{"formula": "rock salt Al0.83Sc0.17N with Y on 4.17% of the cation sites", "case": "stress-free, one quasi-random Al38Sc8Y2N48 cell", "xc": "DFT-LDA", "remark": "the same calculation in r2SCAN+rVV10 missed its lab check", "energy relative to the wurtzite phase [meV per formula unit]": 138.3}
{"formula": "non-crystalline In-Ga oxide of metal composition In:Ga = 1:1", "case": "O atom (bonded to 4 In at 2.09 to 2.27 Å), quenched sample no. 4, free of defects", "xc": "HSE06 on r2SCAN geometries", "remark": "such values missed their lab check; a learned potential made the glass", "quadrupole coupling C_Q of ¹⁷O [MHz]": -2.33}
{"formula": "β-Si3N4(0001) with 6.0 NH2 and 6.0 NH per nm²", "case": "band of the antisymmetric N-H stretch of hydrogen-bonded NH2 bonded to Si (the higher in wavenumber of 2 such; one mode per cell) at the reacting site after the step N-MoF5* + NH3 → N-MoF4(NH2)* + HF (earlier: MoF6 binds at N-H and loses F as HF; one surface proton had also moved), 1.5 nm² cell", "xc": "r2SCAN+rVV10", "remark": "such values missed their lab check in r2SCAN+rVV10; the product may have lower forms", "harmonic wavenumber [cm-1]": 3653, "harmonic wavenumber with D in place of H [cm-1]": 2692}
{"formula": "interstitial hydrogen in amorphous indium gallium zinc oxide (In:Ga:Zn = 1:2:1)", "case": "defect charge -1, Ga–H bond of 1.60 Å, H to nearest O 2.57 Å", "xc": "DFT (r2SCAN)", "remark": "a learned potential made the glass; this method's wavenumbers just missed their lab check", "highest harmonic wavenumber of H [cm-1]": 1720, "Bader charge of H [e]": -0.46}
{"formula": "amorphous HfSiO4", "case": "one H2O molecule, at one cell's bottleneck, in a ring of 2 Hf, 5 Si and 7 O atoms, centred 1.46 Å from the nearest atom of the undisturbed glass, closest contact H to O 1.60 Å", "xc": "rev-vdW-DF2 on r2SCAN+rVV10 geometries", "remark": "not checked against measurements; a learned potential made the glass; for the intact gas, which may also react with the glass; a lower path may be missing", "barrier to permeation (highest point of the easiest path through the glass, relative to the free gas) [eV]": 0.86, "barrier to diffusion (highest point of the easiest path through the glass, relative to the lowest site) [eV]": 2.11}
{"formula": "orthorhombic NiSi (nickel monosilicide)", "sg": "#62", "case": "vacancy-mediated migration of silver, replacing nickel, paired with a nickel vacancy, b the shortest and c the longest axis", "xc": "DFT (r2SCAN)", "remark": "not checked against measurements", "solute-vacancy binding energy (positive if they attract) [eV]": 0.23}
{"formula": "InGaZnO4 in a low-density amorphous state at 5.24 g/cm³", "case": "O atom (of those within 4 Å) whose 1s level changes most at an O vacancy (charge 0)", "xc": "HSE06 ΔSCF on r2SCAN geometries", "remark": "not checked against measurements; a learned potential made the glass; some sites aren't minima in HSE06; some sites include a lasting rearrangement of the glass", "core-level O 1s binding-energy shift (relative to its element's mean in the defect-free film, mean over the 5 sites where it's bonded to 1 In and 2 Ga) [eV]": 0.10, "core-level O 1s binding-energy shift (relative to its element's mean in the defect-free film, mean over the 7 sites where it's bonded to 1 In, 1 Ga and 1 Zn) [eV]": -0.36}
{"formula": "non-crystalline Ga-Zn oxide of metal composition Ga:Zn = 2:1", "case": "Ga atom (bonded to 4 O; 3.56 Å from the defect) at an O vacancy holding one H (charge -1; as H on metal; the missing O was bonded to 3 Ga; nearest metals Ga at 1.4 Å, Ga at 1.6 Å, Ga at 2.2 Å, Ga at 3.4 Å and Zn at 3.4 Å)", "xc": "DFT (r2SCAN)", "remark": "such values missed their lab check; a learned potential made the glass; metals trap two of the electrons, and in HSE06 such forms are almost never as stable as charge +1", "quadrupole coupling C_Q of ⁷¹Ga [MHz]": -8.9, "field-gradient asymmetry η": 0.17}
{"formula": "the aqueous cleavage of the Zr-N bond of Zr(OH)3-NH2 (a cluster model of the oxidised surface of a nitride of Zr) by HF with H3O⁺", "case": "3 further explicit waters, etchant at 1 mol/L, its parts already together, a path on which the metal first binds the new group", "xc": "B3LYP-D4/C-PCM", "remark": "this method missed its lab check; the metal has fewer neighbors than in many solids, so may react far more easily than its film; the metal may hold too few waters; ωB97M-V's barriers on metals are below measured ones", "Gibbs energy rise at 25 °C (between the two points that set ωB97M-V's barrier) [kJ/mol]": 55.3}
{"formula": "Y2Ni2Ga", "sg": "Immm", "case": "r2SCAN structure, axes a < b < c", "xc": "hybrid DFT (HSE06)", "ballistic conductance per area (across the (001) plane) [×10¹⁵ S/m²]": 0.472, "ballistic conductance per area (across the (100) plane) [×10¹⁵ S/m²]": 0.566, "ballistic conductance per area (across the (010) plane) [×10¹⁵ S/m²]": 0.291, "ballistic conductance per area (across the (110) plane) [×10¹⁵ S/m²]": 0.509, "ballistic conductance per area (across the (101) plane) [×10¹⁵ S/m²]": 0.588, "ballistic conductance per area (across the (011) plane) [×10¹⁵ S/m²]": 0.357}
{"formula": "SiCl4 adsorbed on Co(0001)", "xc": "rev-vdW-DF2", "remark": "this method missed its lab check", "adsorption energy (negative if bound) [eV]": -0.43, "formation energy (against HCl(g), SiH4(g) and H2(g)) [eV]": -3.58}
{"formula": "cubic BN (boron nitride)", "sg": "#216", "case": "interstitial copper atom (Cu_i)", "xc": "hybrid DFT (HSE06)", "remark": "a lower state may be missing; less sure for a partly filled d or f shell; the host's gap may be too narrow; this method missed its lab check", "transition level above valence band (+2/+1) [eV]": 0.33, "transition level below conduction band (+2/+1) [eV]": 5.46}